compound & symmetry & theory & result \\
\hline
Na2USnS4 & P2/m & r²SCAN shifted to the HSE06 gap & long-wavelength index of refraction 2.51; optical dielectric constant 6.29; optical constant n at 589 nm 2.83; long-wavelength Δn 0.338; birefringence at a wavelength of 589 nm 0.566; photon energy hν at the 1 per micron onset of direct absorption 2.12 eV \\
NpKCl$_{6}$ & P$\bar{3}$1c, trigonal & r²SCAN+rVV10 shifted to the HSE06 gap & long-wavelength index of refraction 1.81; optical dielectric constant 3.26; optical constant n at 589 nm 1.87; long-wavelength Δn 0.021; birefringence at a wavelength of 589 nm 0.030; photon energy hν at the 1 per micron onset of direct absorption 2.95 eV \\
LiTiMoO4 & Cmcm & r²SCAN+U shifted to the HSE06 gap & long-wavelength index of refraction 2.19; optical dielectric constant 4.79; optical constant n at 589 nm 2.30; long-wavelength Δn 0.132; birefringence at a wavelength of 589 nm 0.146; V-number 12 \\
C$_{22}$H$_{16}$F$_{6}$O$_{2}$S$_{2}$ & P$\bar{1}$, triclinic & r²SCAN+rVV10 shifted to the HSE06 gap & long-wavelength index of refraction 1.81; optical dielectric constant 3.27; optical constant n at 589 nm 1.90; long-wavelength Δn 0.469; birefringence at a wavelength of 589 nm 0.617; V-number 9.1 \\
C$_{13}$H$_{15}$N$_{3}$S & Cc, monoclinic & r²SCAN+rVV10 shifted to the HSE06 gap & long-wavelength index of refraction 1.84; optical dielectric constant 3.37; optical constant n at 589 nm 1.90; long-wavelength Δn 0.146; birefringence at a wavelength of 589 nm 0.150; V-number 16 \\
Bi2NiInO6 & Pc & r²SCAN+U shifted to the HSE06 gap & long-wavelength index of refraction 2.83; optical dielectric constant 7.98; optical constant n at 589 nm 2.22; long-wavelength Δn 0.070; birefringence at a wavelength of 589 nm 0.133; photon energy hν at the 1 per micron onset of direct absorption 1.16 eV \\
BaSn2Te3 & Pmc21 & r²SCAN+rVV10 shifted to the HSE06 gap & long-wavelength index of refraction 3.69; optical dielectric constant 13.6; optical constant n at 589 nm 4.65; long-wavelength Δn 0.114; birefringence at a wavelength of 589 nm 0.644; photon energy hν at the 1 per micron onset of direct absorption 1.29 eV \\
NbCdLiO$_{4}$ & Cmcm, orthorhombic & r²SCAN shifted to the HSE06 gap & long-wavelength index of refraction 1.93; optical dielectric constant 3.72; optical constant n at 589 nm 1.97; long-wavelength Δn 0.057; birefringence at a wavelength of 589 nm 0.059; V-number 37 \\